1. 4H-SiC, N-vacancy pair (N_{C}–Va_{C}), at the energy minimum of the migration path: HSE (remark: a rival form or path lies close; not checked against measurements) charge-state -1 relaxation volume, Fermi level pinned to the valence band edge -1.9 Å3, relaxation volume of the defect with charge -1, electron chemical potential at the CBM -2.3 Å3
2. m-HfO2, Sn-vacancy pair (Sn_{Hf}–Va_{Hf}), at the energy minimum of the migration path: GGA-PBEsol (remark: a rival form or path lies close; not checked against measurements) charge-state -4 relaxation volume, Fermi level pinned to the valence band edge 14.1 Å3, relaxation volume of the defect with charge -4, electron chemical potential at the CBM 8.1 Å3
3. theta-Al2O3 (C2/m), N on O's site, in its lowest form at each charge: HSE (remark: not checked against measurements) charge-state +1 relaxation volume, Fermi level pinned to the valence band edge 3.9 Å3, relaxation volume of the defect with charge +1, electron chemical potential at the CBM 11.2 Å3, formation energy shift per percent of tensile biaxial (001) strain, q = +1, at E_F = E_V -230 meV/%, slope of defect formation energy vs. tensile strain, uniaxial stress along [100], charge +1, Fermi level at the valence band edge -133 meV/%
4. diamond cubic Si (Fd-3m), As on Si's site next to interstitial C, in its lowest form at each charge: r²SCAN Ω_rel at q = 0 8.8 Å3, minimum dE_f/dε over defect orientations for biaxial tensile strain in the (001) plane, charge state 0 -154 meV/%, (dE_f/dε_∥)_max over orientations, (001) biaxial strain, tension positive, q = 0 106 meV/%, strain derivative of the defect formation energy for uniaxial stress along [110] (tensile strain positive), charge state 0, minimum over defect orientations -90 meV/%, highest slope of formation energy vs. tensile strain among defect orientations, uniaxial stress along [110], charge 0 89 meV/%